Computed values

* Ru3Ta in P-6m2, #187: r²SCAN ρλ along the worst axis 12.0 ×10⁻¹⁶ Ω m²
* AlGa4Ca in P6/mmm, #191: r²SCAN ρλ along the worst axis 17.5 ×10⁻¹⁶ Ω m²
* PdBa2Sb2 in C2/m, #12: r2SCAN+rVV10 ρλ along the worst axis 131 ×10⁻¹⁶ Ω m²
* UCr2Li3Te6 in C2/m, #12: r2SCAN+rVV10 ρλ along the worst axis 328 ×10⁻¹⁶ Ω m², degree of spin polarization of the current 100 %
* V6Ge2B in P-62m, #189: r²SCAN ρλ along the worst axis 29.2 ×10⁻¹⁶ Ω m²
* Pd8MnTe2 in C2/m, #12: r²SCAN ρλ along the worst axis 31.6 ×10⁻¹⁶ Ω m²
* Ga4AgSr in Cmcm, #63: r²SCAN ρλ along the worst axis 24.6 ×10⁻¹⁶ Ω m²
* Cr2Ho2C3 in C2/m, #12: r²SCAN ρλ along the worst axis 53.2 ×10⁻¹⁶ Ω m²
* Cr2Fe3Al3 in Immm: r²SCAN ρλ along the worst axis 83.8 ×10⁻¹⁶ Ω m²
* ordered Sr0.5Ca0.5Ni5 in Pmmm, #47: r²SCAN ρλ along the worst axis 13.6 ×10⁻¹⁶ Ω m², degree of spin polarization of the current 16 %
* Tl2Cr3Te6 in C2/m: r2SCAN+rVV10 ρλ along the worst axis 70.9 ×10⁻¹⁶ Ω m², degree of spin polarization of the current 35 %
* CuY2Ge in P21/m, #11: r²SCAN ρλ along the worst axis 42.4 ×10⁻¹⁶ Ω m², degree of spin polarization of the current 42 %
* Zr2NiSe6 in C2/m, #12: r2SCAN+rVV10 ρλ along the worst axis 741 ×10⁻¹⁶ Ω m²
* Sn3Au8La3 in Immm, #71: r²SCAN ρλ along the worst axis 29.8 ×10⁻¹⁶ Ω m²
* IrMgLa2O6 in R-3, #148: r²SCAN ρλ along the worst axis 202 ×10⁻¹⁶ Ω m², degree of spin polarization of the current -100 %
* Co4Ir in I4/m: r²SCAN ρλ along the worst axis 8.02 ×10⁻¹⁶ Ω m², degree of spin polarization of the current 21 %
* Zn2Cu3La2 in C2/m, #12: r²SCAN ρλ along the worst axis 23.5 ×10⁻¹⁶ Ω m²
* Pb3Zr5Se in P63/mcm, #193: r²SCAN ρλ along the worst axis 47.0 ×10⁻¹⁶ Ω m²
* ScO (scandium(II) oxide) in Pmmn, #59: r²SCAN ρλ along the worst axis 77.1 ×10⁻¹⁶ Ω m²
* Pt2La3Ca in Pmc21, #26: r²SCAN ρλ along the worst axis 53.2 ×10⁻¹⁶ Ω m²
* ordered In0.75Al0.25 in P4/mmm, #123: r²SCAN ρλ along the worst axis 7.62 ×10⁻¹⁶ Ω m²
* Ga3FeY2 in P63/mmc, #194: r²SCAN ρλ along the worst axis 29.9 ×10⁻¹⁶ Ω m²
* ordered Hf0.75Ti0.25C in Cmmm, #65: r²SCAN ρλ along the worst axis 32.1 ×10⁻¹⁶ Ω m²
* Sr2ZnAl3 in Cm: r²SCAN ρλ along the worst axis 31.8 ×10⁻¹⁶ Ω m²
* AlRh5Y2B2 in P4/mbm, #127: r²SCAN ρλ along the worst axis 37.1 ×10⁻¹⁶ Ω m²
* Ta3O2 in Aem2, #39: r²SCAN ρλ along the worst axis 247 ×10⁻¹⁶ Ω m²
* In2RhY5 in Pbam, #55: r²SCAN ρλ along the worst axis 39.7 ×10⁻¹⁶ Ω m²
* Al3Pt4Y2 in Cmce, #64: r²SCAN ρλ along the worst axis 20.6 ×10⁻¹⁶ Ω m²
* Al14Co3Y2 in P63/mmc, #194: r²SCAN ρλ along the worst axis 47.1 ×10⁻¹⁶ Ω m²
* Al3Pd4Ca in R-3m, #166: r²SCAN ρλ along the worst axis 15.5 ×10⁻¹⁶ Ω m²
* Pd15HfY4 in P4/mmm, #123: r²SCAN ρλ along the worst axis 24.4 ×10⁻¹⁶ Ω m²
* Ga2NiTi2 in P4/mbm, #127: r²SCAN ρλ along the worst axis 32.7 ×10⁻¹⁶ Ω m²